a stack of two CaPS<sub>3</sub> monolayers was studied in r2SCAN+rVV10, where its normal stiffness equals 42.0 GPa/nm, its shear stiffness equals 9.42 GPa/nm and its gap between the layers' outermost nuclei equals 3.22 Å.
a stack of two SrPSe<sub>3</sub> monolayers was studied in r2SCAN+rVV10, where its normal stiffness equals 35.5 GPa/nm, its shear stiffness equals 7.90 GPa/nm and its gap between the layers' outermost nuclei equals 3.25 Å.